Simulation summary

We ran r2SCAN, against HSE06's band edges on Zn on Tm's site in Tm2S3 in P21/m (remark: 4f levels left out) and found that its acceptor ionisation energy (E_A − E_V) is 0.42 eV and its ionization energy of the deepest defect level, measured from the nearer band edge is 0.42 eV. When Cd on the In site in rhombohedral CdInPS in R3m, No. 160 is calculated with a hydrogen-like model (on r2SCAN+rVV10's band mass) (remark: a hydrogen-like estimate), the acceptor ionisation energy (E_A − E_V) is 0.06 eV and the ionization energy of the deepest defect level, measured from the nearer band edge is 0.06 eV. We ran r2SCAN, against HSE06's band edges on the O interstitial in orthorhombic ordered MgGe0.5Si0.5N2 in Pmn2_1, No. 31 and found that its acceptor ionisation energy (E_A − E_V) is 2.59 eV and its ionization energy of the deepest defect level, measured from the nearer band edge is 1.38 eV. When Au incorporated on the Mg sublattice in tetragonal ordered Mg0.5Cd0.5Te in P-4m2, No. 115 is calculated with r2SCAN+rVV10, against HSE06's band edges, the acceptor ionisation energy (E_A − E_V) is 0.94 eV and the ionization energy of the deepest defect level, measured from the nearer band edge is 0.94 eV.